We ran TPSS on a neutral Tc monovacancy in CaTcF6 in Fm-3m, No. 225 (32 atoms per supercell) (remark: doubtful: the average over energy may be far from the value at the Fermi level itself, and can even change the other way) and found that its density of states within about 0.4 eV of the Fermi level is 1.365 states/eV per atom.
When Al-site Ge in Sr2FeAlO6 in P4/mmm, No. 123 (1/4 substitution) is calculated with MS0, the largest spin moment on one atom is 2.844 μB.
We ran TPSS on neutral H at an interstitial site in WB4 in P6_3/mmc, No. 194 (40-atom simulation cell, W-rich chemical potentials) (remark: doubtful: it includes the strain energy of another functional's geometry) and found that its formation energy is 0.84 eV.
When a neutral native Mg interstitial in MgZr6Bi2 in P31m, No. 157 (27 atoms per supercell) is calculated with r2SCAN+SOC, the density of states within about 0.4 eV of the Fermi level is 0.712 states/eV per atom.
When Hf12TeS3 in P1 is calculated with DFT-HSE06, the calculated band gap is 0.00 eV.
We ran DFT-r2SCAN on Zr5Ru6Al in Immm, No. 71 and found that its density of states within about 0.4 eV of the Fermi level is 0.262 states/eV per atom.
We ran BLYP on Mo3Co in Pm-3n and found that its density of states within about 0.4 eV of the Fermi level is 1.197 states/eV per atom, its spin polarisation near the Fermi level is -14.26 % and its largest spin moment on one atom is 0.906 μB.
We ran r2SCAN+D3(BJ) on Pd7PtGe4Si4 in Fmm2, No. 42 (mid pair) and found that its density of states within about 0.4 eV of the Fermi level is 0.247 states/eV per atom.
We ran DFT-PBEsol on K4Ag3AuZr2S8 in C2, No. 5 and found that its volume is 25.3 Å³/atom.
We ran r2SCAN+D3(BJ)-ATM on the (100) surface of Zr2PdGe2 in P4/mbm (6.6 Å film) and found that its work function is 3.49 eV.
We ran DFT-HSE06 on the (10-10) face of Fe2Co in P-3m1, No. 164 (6.9 Å thick film) and found that its density of states within about 0.2 eV of the Fermi level is 0.270 states/eV per atom, its spin polarisation near the Fermi level is -13.49 % and its largest spin moment on one atom is 3.282 μB.
We ran vdW-DF-cx on Sn-site In in SrLa2Sn2 in P4/mbm, No. 127 (1/12 substitution) and found that its density of states within about 0.4 eV of the Fermi level is 0.836 states/eV per atom.
When the (110) surface of Rb2AgRhCl6 in Fm-3m (7.0 Å film) is calculated with MS-B86bl, the ionization energy is 5.99 eV.
We ran DFT-PBEsol on neutral antisite In on the Al sublattice in In5AlAs6 in P-1, No. 2 (48-atom supercell, referenced to the pure elements) and found that its formation energy is 0.24 eV.
When Zr5TiPd10 in I4mm, No. 107 is calculated with DFT-HSE06, the density of states within about 0.4 eV of the Fermi level is 0.440 states/eV per atom.
We ran DFT-HSE06 on the (110) face of MnIr4 in I4/m, No. 87 (8.5 Å thick film) (remark: not the ground state) and found that its calculated band gap is 0.00 eV.